First-principles data

compound  space group  method  result
cubic TaSi  #198  DFT-r2SCAN  unscreened plasma frequency 4.44 eV; r.m.s. Fermi speed 6.38 ×10⁵ m/s; ρ_0λ product 16.2 ×10⁻¹⁶ Ω m²
LiMnHfS4  Imma  DFT-HSE06  computed band-gap energy 1.1 eV
monoclinic Na₃WF₈  #15  DFT-HSE06  computed E_g (direct) 3.85 eV
trigonal PaNpVO₆  #163  DFT-r2SCAN  convex hull distance ΔE_hull 117 meV atom⁻¹; energy of cohesion 6.97 eV/atom; density ρ 8.30 g cm⁻³; formation energy with SOC -3.375 eV/atom
monoclinic Co₅PdTe₁₂  #12  r²SCAN+rVV10  cobalt 3d occupation number per atom 8.0; occupied Co 3d band centre relative to E_F -1.62 eV; palladium 4d occupation number per atom 9.1; occupied Pd 4d band centre relative to E_F -3.98 eV; tellurium 5s occupation number per atom 1.9; occupied Te 5s band centre relative to E_F -11.50 eV
YNiPdGe2  I-4m2  DFT-r2SCAN  unscreened free-electron (Drude) plasma energy 5.08 eV; minimum unscreened plasma energy over polarizations 4.40 eV; first (lowest) plasmon energy 15.03 eV; solar absorptivity of the opaque material 43 %; visible light transmittance of a 10 nm film 38 %; spectral extent of optical hyperbolicity 0.00 eV
triclinic C₁₈H₁₃Br  #2  r²SCAN+rVV10  m_h* (20° from b) 2.2 mₑ; hole effective mass at 17° from the normal to the ab plane 4.0 mₑ; effective mass of holes at 14° to the bc-plane normal 13 mₑ
tetragonal Ta₃BC₂  #139  DFT-r2SCAN  elastic constant C11 592 GPa; elastic constant C12 215 GPa; elastic constant C13 139 GPa; elastic constant C33 658 GPa; elastic constant C44 190 GPa; elastic constant C66 286 GPa